Relaxed structures from a DFT study of the gas-phase protolysis Al(CH3O)2(CH3) + CH3OH → Al(CH3O)3 + CH4

They can include metastable forms and fragments. Learned potentials proposed many of the starting structures.

A free molecule (1 Al, 3 C, 9 H and 2 O atoms, singlet), relaxed in ωB97X-D3(BJ):
15
pbc="F F F"
Al -0.131 -0.174 0.419
C 0.9 -0.706 1.97
H 0.256 -1.108 2.767
H 1.459 0.149 2.387
H 1.646 -1.478 1.713
C -2.758 0.075 -0.569
H -3.359 -0.808 -0.847
H -3.449 0.846 -0.185
H -2.279 0.468 -1.484
O -1.818 -0.269 0.421
C 1.948 0.605 -1.323
H 2.629 0.308 -0.502
H 2.143 1.667 -1.555
H 2.217 0.011 -2.215
O 0.594 0.414 -0.998

The reactants' complex (1 Al, 4 C, 13 H and 3 O atoms, singlet), relaxed in ωB97X-D3(BJ):
21
pbc="F F F"
Al -0.368 -0.243 0.424
C -1.221 -0.895 2.047
H -0.765 -1.838 2.393
H -1.152 -0.169 2.874
H -2.292 -1.103 1.884
C 0.158 -1.194 -2.172
H 1.165 -1.558 -2.459
H 0.095 -0.124 -2.454
H -0.573 -1.745 -2.792
O -0.083 -1.408 -0.81
C -1.854 2.092 -0.199
H -1.677 3.181 -0.147
H -2.368 1.885 -1.158
H -2.554 1.831 0.619
O -0.64 1.396 -0.103
C 2.609 -0.299 0.258
H 3.53 0.107 0.701
H 2.525 -1.37 0.475
H 2.604 -0.153 -0.831
O 1.468 0.338 0.863
H 1.393 1.269 0.587
